AsSeCl (space group P3m1) / HSE06+D3 / theoretical E_gap 1.76 eV
L10 VPt, -2% equibiaxial strain in (001) / GGA-PBEsol (remark: without LO-TO splitting) / highest-frequency Γ mode without LO–TO splitting 236 cm⁻¹
CaGeN (space group P4/nmm), +1% uniaxial strain along [001] / HISS (remark: without LO-TO splitting) / highest-frequency Γ mode without LO–TO splitting 777 cm⁻¹
InGa2AlP4 (space group P-42m) / TASK / theoretical smallest valence-to-conduction band gap at the same k-point 2.244 eV